Simulation summary

[HSE06 on r²SCAN geometries] amorphous InGaZnO4, Ga atom (bonded to 5 O; 3.82 Å from the defect) at interstitial H (charge -1; as H on metal; nearest metals Ga at 1.7 Å, Zn at 1.8 Å, Ga at 2.9 Å, Zn at 2.9 Å and Ga at 3.2 Å) (remark: such values missed their lab check; a learned potential made the glass; usually not the lowest form at this charge): ⁷¹Ga quadrupolar coupling constant C_Q = 27.4 MHz